H-covered Si(001)-2×1, reaction H* + H* → H2(g) (recombinative desorption) with one atom from each of two neighbouring top atoms that aren't dimerised (GeH-H and GeH-H), 2.36 nm² cell by r²SCAN+rVV10 (remark: this method missed its lab check on barriers; a lower path may exist) => activation barrier 2.15 eV, reverse barrier (from the adsorbed products) 2.25 eV
(101) surface of α-cristobalite SiO₂ with 4.9 Q³ silanols per nm², reaction O-H* + InCl3 → O-InCl2* + HCl (first ligand exchange), 1.63 nm² surface cell by HSE06-D3(BJ)//r²SCAN+rVV10 with a CCSD(T) cluster correction (remark: r2SCAN+rVV10 missed its lab check on barriers) => activation barrier (from the adsorbed state) 0.78 eV, transition-state energy (relative to the separated reactants) -0.62 eV, reverse barrier (from the adsorbed products) 0.15 eV, overall barrier (largest rise from any state to a later one, desorption included) 1.01 eV